{"compound": "Ba3Co2FeO8", "space_group": "No. 11", "method": "r2SCAN+U", "theoretical lowest direct bandgap [eV]": 0.39}
{"compound": "KCuTe", "space_group": "P4/nmm", "method": "HSE06", "theoretical lowest direct bandgap [eV]": 1.76}